formula & theory & specific grain boundary resistance [fΩ m²] \\
\hline
Ru (10-14) grain boundary (structure 2) with C at interstitial site 2 and a vacancy at the loose site & r2SCAN (our DFT code, on a learned potential's structure) & 0.6958 \\
Ir Σ3(112) GB + B (interstitial, site 1) & LDA (SIESTA, on a learned potential's structure, basis: double-ζ polarised) & 0.503 \\
(10-14) grain boundary in Ru with a vacancy at the tight site & LDA (SIESTA, on a learned potential's structure, single-ζ) & 0.5896 \\
Ru (10-12) grain boundary with O segregated to interstitial sites 1 and 3 & r2SCAN (our DFT code, on a learned potential's structure) & 0.9431 \\